DFT results

[rVV10] W2IrRh5 (Amm2) (remark: doubtful: it includes the strain energy of another functional's geometry): formation energy from the elements = -0.2 eV/atom